Compound & System & Theory & Remark & Result \\
\hline
thermal ALD of HfSi on Si-terminated HfSi(210) (axes b < c < a) from HfF4, then Si2Cl6, then H2 & doses: 10 Pa for 2 s then 100 Pa for 10 s then 100 Pa for 10 s, with 5 s purges & a mean-field microkinetic model on optB88-vdW//rev-vdW-DF2 (worse than guessing on published processes) & this model missed its lab check; some by-products' volatility is assumed; no growth of HfSi; that may be false, as this functional puts deposition too far uphill & net areal density of Hf atoms added per cycle at 300 °C 0.00 atoms/nm²; net areal density of Si atoms added per cycle at 300 °C 0.00 atoms/nm²; net areal density of Hf atoms added per cycle at 400 °C -0.010 atoms/nm²; net areal density of Si atoms added per cycle at 400 °C -0.010 atoms/nm² \\
thermal ALD of HfN on Hf/N-terminated HfN(100) from Hf(N(CH3)2)3Cp, then (CH3)2NNH2 & doses: 10 Pa for 2 s then 100 Pa for 10 s, with 5 s purges & a mean-field microkinetic model on r2SCAN+rVV10//rev-vdW-DF2 (worse than guessing on published processes) & this model missed its lab check; the model lacks some of a nitride's states, so a lack of growth may be false; growth from the precursor alone may be false; the model has no sink for the precursor's carbon, so any that stays limits growth; saturation is unsure, as dense layers rebuild the surface; no growth of HfN; that may be false, as this functional puts deposition too far uphill & net areal density of Hf atoms added per cycle at 100 °C 0.00 atoms/nm²; net areal density of N atoms added per cycle at 100 °C 0.00 atoms/nm²; net areal density of Hf atoms added per cycle at 200 °C 0.00 atoms/nm²; net areal density of N atoms added per cycle at 200 °C 0.00 atoms/nm² \\